Calculated properties

bare Pt(111) slab, reaction Ru(PhEt)(Et-chd) → C16H21Ru* + H* (by C-H scission; Ru(PhEt)(Et-chd) = (1-ethyl-1,4-cyclohexadiene)(ethylbenzene)ruthenium), surface cell area 1.07 nm² by RPBE//r²SCAN+rVV10 (remark: r2SCAN+rVV10 missed its lab check on barriers; crowded by its periodic images; its electronic state is in doubt) => transition-state energy relative to the separated reactants 1.47 eV